Simulation summary

Q: What does DD-r2SCANH with spin-orbit coupling give for CsCuZrSe$_3$ (cesium copper zirconium selenide) (Cmcm)?
A: The excess of the least direct gap over the band gap by DD-r2SCANH is 0.00 eV.

Task: estimate the DD-r2SCANH with spin-orbit coupling result for ZnBeSe2 (I-42d).
Answer: excess of the least direct gap over the band gap by DD-r2SCANH 0.00 eV

Q: What does DD-r2SCANH with spin-orbit coupling give for ordered Zr$_{0.75}$Ti$_{0.25}$O$_2$ (I$\bar{4}$2m)?
A: The excess of the least direct gap over the band gap by DD-r2SCANH is 0.10 eV.

Task: estimate the DD-r2SCANH with spin-orbit coupling result for ZrTi2O6 (P1).
Answer: excess of the least direct gap over the band gap by DD-r2SCANH 0.01 eV